{"formula": "rhombohedral BaTiO3", "case": "Sn(Ba) center", "xc": "DD-RSH-CAM", "minimum Sn–O interatomic distance in charge state +2 [Å]": 2.01, "off-center distance of the Sn dopant, charge state +2 [Å]": 0.91, "minimum Sn–O interatomic distance in charge state 0 [Å]": 2.23, "off-center distance of the Sn dopant, charge state 0 [Å]": 0.52}
{"formula": "ordered Mg0.5Zn0.5O", "sg": "#26", "case": "Sn(Mg) center, alloy with ordered site occupancies", "xc": "HSE", "minimum Sn–O interatomic distance in charge state +2 [Å]": 1.96, "off-center distance of the Sn dopant, charge state +2 [Å]": 0.04, "minimum Sn–O interatomic distance in charge state +1 [Å]": 2.04, "off-center distance of the Sn dopant, charge state +1 [Å]": 0.01, "minimum Sn–O interatomic distance in charge state 0 [Å]": 2.11, "off-center distance of the Sn dopant, charge state 0 [Å]": 0.15}